r2SCAN meta-GGA predicts that CaLa3AlSi5 in Amm2 has a density of 4.43 g/cm³, an energy above competing phases of 35 meV/atom, a cohesive energy of 4.77 eV/atom and a states at Fermi level of 0.52 per eV per atom. In the lab, BiPO4 (P21/m) shows a density of 6.323 g/cm³. r2SCAN meta-GGA gives BiPO4 in I41/amd a density of 6.43 g/cm³, an energy above competing phases of 31 meV/atom and a cohesive energy of 4.90 eV/atom. B3LYP-D3(BJ) saddle energies with OrbMol vibrations in Eyring rates predicts that HF with added CF₃CO₂H (10000 Pa, 120 °C) (remark: the pressure is the additive's, beside 1,000 Pa of HF) has a helper's share of the nitride's rate of 1 and a log10 of the selectivity for nitride of 8.67. r2SCAN+rVV10 predicts that a (01-12)-oriented delafossite CuAlO$_{2}$ surface in R-3m, no. 166 has a surface energy of 1.3 J/m2.